Simulation summary

| formula | space group | theory | electronic permittivity | lowest optical vibration at Γ [cm⁻¹] | highest vibration at Γ, with the longitudinal shift [cm⁻¹] |
|---|---|---|---|---|---|
| rhombohedral LiNbWO6 | R3, #146 | r2SCAN | 5.19 | 125 | 977 |
| monoclinic Sr2BN2(N3) | C2/m, #12 | HSE06 | 2.99 | 86 | 2241 |